r2SCAN+U shifted to the HSE06 gap predicts that Au2 In1 Ni1 O6 (C2/c) has a refractive index in the long-wavelength limit of 2.57, a high-frequency dielectric constant of 6.63, an index of refraction at 589 nm of 2.85, a long-wavelength Δn of 0.581, a birefringence at 589 nm of 0.692 and an E_onset (direct absorption, α = 1/μm) of 2.26 eV.